- aluminum: PBEsol (remark: doubtful) density of states within about 0.4 eV of the Fermi energy 0.373 states/eV per atom
- SnGe3 (P-4m2), neutral Sn vacancy, 32-atom cell: PBE density of states within about 0.4 eV of the Fermi energy 0.250 states/eV per atom
- trigonal Bi4TeSe (P-3m1), Br_{Te}, 16.7% Br: r2SCAN (remark: doubtful) density of states within about 0.4 eV of the Fermi energy 0.398 states/eV per atom
- tetragonal rhenium molybdenum oxide Re3MoO12 (P4/mmm): r2SCAN+rVV10 density of states within about 0.4 eV of the Fermi energy 0.203 states/eV per atom
- tetragonal Hf3TiC2N2 (P4mm), F_{N} (next to 2 Hf and 4 Ti), 1 in 8: AM05 density of states within about 0.4 eV of the Fermi energy 0.254 states/eV per atom
- orthorhombic W2GeSi3 (Amm2): r2SCAN+rVV10 density of states within about 0.4 eV of the Fermi energy 0.123 states/eV per atom
- trigonal WSTe (P3m1), Te_{i}^{×}, 36-atom cell: r2SCAN density of states within about 0.4 eV of the Fermi energy 0.075 states/eV per atom
- tetragonal magnesium nickel hydride MgNiH2 (P4/mmm), Zn_{Ni}, under +1% of biaxial strain in the (001) plane (on the ordered crystal's own axes), 25% Zn: LAK density of states within about 0.4 eV of the Fermi energy 0.173 states/eV per atom
- Ni2CdO4 (I41/a), Al substituting for Cd, 1 in 4: PBE density of states within about 0.4 eV of the Fermi energy 0.404 states/eV per atom, spin polarisation near the Fermi level 82.57 %, total spin magnetic moment of the cell 9.006 μB, highest spin moment of any atom 0.897 μB
- orthorhombic molybdenum platinum silicide MoPt2Si3 (Pmc21), Pt_{Mo}^{×}, 24-atom cell: vdW-DF-cx density of states within about 0.4 eV of the Fermi energy 0.239 states/eV per atom
- monoclinic Ta2W2Mo2As5P (Cm): r2SCAN density of states within about 0.4 eV of the Fermi energy 0.423 states/eV per atom
- orthorhombic Al2Cu intermetallic (Cmcm): PBE density of states within about 0.4 eV of the Fermi energy 0.343 states/eV per atom